Simulation summary

HSE06-D3(BJ)//r²SCAN+rVV10 gives the etch step (*O)3Si(OH) + SF4(g) → (*O)3SiF + SF3(OH)(g) (SF4 replacing OH) on a-SiO2 with 4.1 OH/nm² (Si site, starting Si-O bonds (Å): 1.59, 1.61, 1.64, 1.65, cell 1.45 nm²) (remark: not checked against measurements; a better way to the gas may need less; one patch of a glass that a learned potential made; one site of one small amorphous model; the surface is metastable, as it has a lower form) a desorption energy of the gaseous reaction product of 0.23 eV.